Compound	Symmetry	Functional	States at the Fermi level per eV per atom of its element (Y 4d)	States at the Fermi level per eV per atom of its element (Ag 4d)
Y6Ag5	Immm	DFT (r2SCAN)	0.96	0.066